Simulation summary

When W interface diffusion at the Mo(110) ∥ TiN(111) CSL interface (Ti termination) (14:13 surface unit cells, twist angle 0.8°, in-plane strain in TiN of 0.2% and -2.7%) is calculated with RPBE (remark: the same calculation in r2SCAN missed its lab check; an idealized interface), the migration energy of the substitutional tungsten–molybdenum vacancy complex along [-111] is 1.30 eV and the migration energy of the substitutional tungsten–molybdenum vacancy complex along [1-12] is 1.30 eV.